Simulation summary

When a film with its surfaces parallel to the (110) planes of GaIrRuCr (≈10 Å thick, Cr → V substitution at the outermost Cr sites) is calculated with DFT-PBEsol, the density of states within about 0.2 eV of the Fermi energy is 0.789 states/eV per atom, the spin polarization around the Fermi energy is 45.81 % and the largest on-site spin moment is 2.114 μ_B.

We ran r2SCAN+rVV10 on W₂N₃ (ditungsten trinitride) (#194) and found that its density of states within about 0.2 eV of the Fermi energy is 0.360 states/eV per atom.

We ran DFT (r2SCAN) on a film with its surfaces parallel to the (100) planes of PdSc₂Si₂ (slab thickness of about 13 Å, surface indexed in the ordered cell) and found that its density of states within about 0.2 eV of the Fermi energy is 0.585 states/eV per atom.

We ran DFT-PBEsol on VFrTe₂ (#15) and found that its density of states within about 0.2 eV of the Fermi energy is 0.632 states/eV per atom, its spin polarization around the Fermi energy is -44.17 % and its largest on-site spin moment is 0.533 μ_B.

When a film with its surfaces parallel to the (110) planes of Pd₂Pt₃ (thickness ≈ 8 Å, indexed as {100} in the underlying cubic cell, Au substituted for the outermost Pd) is calculated with DFT-PBEsol, the density of states within about 0.2 eV of the Fermi energy is 1.507 states/eV per atom.

We ran r2SCAN+rVV10 on CoTiP (010) (#62) (thickness t = 5.3 Å) and found that its density of states within about 0.2 eV of the Fermi energy is 0.849 states/eV per atom.

When the (010) surface of Ca3Mg2In3 (Immm) (7.4 Å film) is calculated with DFT (r2SCAN) (remark: doubtful), the density of states within about 0.2 eV of the Fermi energy is 0.761 states/eV per atom.

We ran hybrid DFT (HSE06) on TaWAs₃ (100) (#12) (thickness t = 22.1 Å) and found that its density of states within about 0.2 eV of the Fermi energy is 0.326 states/eV per atom.

When a film with its surfaces parallel to the (101̄0) planes of GaIn₂Mg₃Ca₃ (ca. 14 Å thick, in the ordered crystal's own setting, outermost Ca sites occupied by Sr) is calculated with WC (remark: doubtful), the density of states within about 0.2 eV of the Fermi energy is 0.621 states/eV per atom.

When AuBa₂ (100) (#140) (thickness t = 15.7 Å) is calculated with DFT (r2SCAN), the density of states within about 0.2 eV of the Fermi energy is 0.947 states/eV per atom.

We ran DFT-PBEsol on In₂Mg₂Ca₂Ba (112̄0) (#166) (thickness t = 7.6 Å) and found that its density of states within about 0.2 eV of the Fermi energy is 1.011 states/eV per atom.

We ran v2-sregTM on AlMoTiC (#186) and found that its density of states within about 0.2 eV of the Fermi energy is 0.445 states/eV per atom.

When CoMg₄ (001) (#15) (thickness t = 15.6 Å) is calculated with rMS-RPBEl, the density of states within about 0.2 eV of the Fermi energy is 0.475 states/eV per atom, the spin polarization around the Fermi energy is -18.58 % and the largest on-site spin moment is 1.261 μ_B.

When AlTa₂C MAX phase (101̄0) (thickness t = 13.3 Å) is calculated with BEEF-vdW, the density of states within about 0.2 eV of the Fermi energy is 0.474 states/eV per atom.

We ran MVS on Sn₇Y₃ (010) (#65) (thickness t = 13.1 Å) and found that its density of states within about 0.2 eV of the Fermi energy is 0.569 states/eV per atom.

We ran DFT (LDA) on CuHfSi₂ (100) (#129) (thickness t = 3.7 Å) and found that its density of states within about 0.2 eV of the Fermi energy is 0.359 states/eV per atom.

When TaCaGe (101) (#129) (thickness t = 7.2 Å) is calculated with optPBE-vdW, the density of states within about 0.2 eV of the Fermi energy is 0.855 states/eV per atom.

When Zr2Co2Sn (P4/mbm) is calculated with DFT (LDA), the density of states within about 0.2 eV of the Fermi energy is 0.796 states/eV per atom.

When Hf₃MgN (110) (#63) (thickness t = 12.5 Å) is calculated with BEEF-vdW, the density of states within about 0.2 eV of the Fermi energy is 0.867 states/eV per atom.

When the (100) surface of RuO₂ (ruthenium dioxide) (#12) (thickness t = 13.8 Å) is calculated with hybrid DFT (HSE06), the density of states within about 0.2 eV of the Fermi energy is 0.262 states/eV per atom.

We ran hybrid DFT (HSE06) on In₂CuSb₂ (001) (#14) (thickness t = 11.2 Å) and found that its density of states within about 0.2 eV of the Fermi energy is 0.289 states/eV per atom.

When Sc5Co4Ga (P4/mmm) is calculated with DFT (LDA), the density of states within about 0.2 eV of the Fermi energy is 0.554 states/eV per atom and the largest on-site spin moment is 0.343 μ_B.

We ran DFT (r2SCAN) on RuMo₅Nb₆ (001) (#71) (thickness t = 13.5 Å) and found that its density of states within about 0.2 eV of the Fermi energy is 0.694 states/eV per atom.

When Ag₂Te₃ (001) (#71) (thickness t = 14.9 Å) is calculated with r2SCAN+SOC, the density of states within about 0.2 eV of the Fermi energy is 0.315 states/eV per atom.